[r2SCAN meta-GGA] Ba3Sr2Pd(100) surface [Immm, #71], film 8.7 angstroms in thickness: vacuum work function = 2.4 eV
[r2SCAN meta-GGA] SrMnPdAs2(100) surface [I-4m2, #119], film 4.2 angstroms in thickness: vacuum work function = 4.5 eV
[r2SCAN+rVV10] Li2PtO3 [C2/m], (010) surface, 13.5 Å film: vacuum work function = 5.3 eV
[DFT (PBEsol)] MgZrNi2, slab cut parallel to the (110) plane, roughly 9 Å in thickness, outermost Mg sites occupied by Zn: vacuum work function = 4.0 eV
[TM] Pt(10-11) surface [P63/mmc, #194], film 8.6 angstroms in thickness: vacuum work function = 5.5 eV; vs experimental value: Pt (phase not stated): work function 5.65 eV (clean surface in vacuum)
[HSE06 hybrid DFT] NbNiAs(100) surface [Pnma, #62], film 9.4 angstroms in thickness: vacuum work function = 5.0 eV
[HISS] AuSn3Sb(001) surface [P21/c, #14], film 12.0 angstroms in thickness: vacuum work function = 4.2 eV
[HSE06 hybrid DFT] Ca4ZrPd5, (110) film, about 10 Å thick ({110} on the underlying cubic axes) (remark: doubtful: this k-mesh is coarse for a metal): vacuum work function = 3.1 eV
[r2SCAN meta-GGA] Hf4ZrC2N3 [C2/m], (110) surface, 9.1 Å film: vacuum work function = 3.9 eV
[HSE06 hybrid DFT] NbCuSn(001) surface [Pnma, #62], film 11.8 angstroms in thickness: vacuum work function = 4.1 eV
[DFT-LDA] MnCuGa [P63/mmc], (10-10) surface, 10.6 Å film: vacuum work function = 4.8 eV
[vdW-DF2] Ag7Cu2(0001) surface [R-3, #148], film 13.6 angstroms in thickness: vacuum work function = 4.6 eV
[DFT-LDA] MnPdTe2 [R3m], sheet, 3 layers (remark: doubtful): vacuum work function = 5.0 eV
[r2SCAN meta-GGA] VCr [Imma], (110) surface, 9.4 Å film: vacuum work function = 4.0 eV
[r2SCAN+SOC] La2PdZn(110) surface [P21/m, #11], film 10.6 angstroms in thickness: vacuum work function = 3.8 eV
[HSE06 hybrid DFT] Cu2Si(10-10) surface [P-62m, #189], film 4.0 angstroms in thickness (remark: doubtful): vacuum work function = 4.5 eV
[r2SCAN+D3(BJ)-ATM] Ti2NbCN2(001) surface [I4/mmm, #139], film 12.8 angstroms in thickness: vacuum work function = 3.0 eV
[DFT (PBEsol)] Pt5In, (010) film, about 12 Å thick, with Ag for the outermost Pt: vacuum work function = 4.3 eV
[r2SCAN+SOC] Nb4W3(0001) surface [R-3m, #166], film 19.4 angstroms in thickness: vacuum work function = 4.1 eV
[DFT (PBEsol)] Zr6Ti12O [R-3m], (0001) surface, 9.6 Å film: vacuum work function = 4.4 eV
[WC] ScCu2Si(001) surface [Cmcm, #63], film 12.6 angstroms in thickness: vacuum work function = 3.7 eV
[r2SCAN meta-GGA] Hf10Ga6N [P-31m], (11-20) surface, 7.9 Å film: vacuum work function = 4.5 eV
[r2SCAN meta-GGA] Ta5W4Pt(110) surface [P4/mmm, #123], film 9.1 angstroms in thickness: vacuum work function = 4.8 eV
[HSE06 hybrid DFT] TiIn(110) surface [Pmma, #51], film 10.2 angstroms in thickness: vacuum work function = 3.9 eV
[DFT (PBEsol)] FeRh2Al8, slab cut parallel to the (001) plane, ~11 Å thick, indexed on the ordered crystal's axes, outermost Al replaced by In: vacuum work function = 4.4 eV
[HSE06 hybrid DFT] CaCu2Si [P63/mmc], (10-10) surface, 3.5 Å film (remark: doubtful): vacuum work function = 3.1 eV
[HSE06 hybrid DFT] LaCu2, slab cut parallel to the (110) plane, roughly 13 Å in thickness, outermost Cu sites occupied by Ge: vacuum work function = 3.7 eV
[r2SCAN meta-GGA] MgLa2Co2(100) surface [P4/mbm, #127], film 10.9 angstroms in thickness: vacuum work function = 2.1 eV
[rMS-RPBEl] Ru2CuAl3, (010) film, about 12 Å thick ({110} on the underlying cubic axes), with W for the outermost Ru: vacuum work function = 4.5 eV
[GAM] Ca3Mg3In2Ga, (10-10) film, about 14 Å thick (on the ordered crystal's own axes): vacuum work function = 3.1 eV
[r2SCAN+SOC] IrPdGe2(100) surface [Pmn21, #31], film 3.6 angstroms in thickness: vacuum work function = 4.8 eV
[DFT (PBEsol)] SnAs, (110) film, about 12 Å thick, with Si for the outermost Sn: vacuum work function = 4.9 eV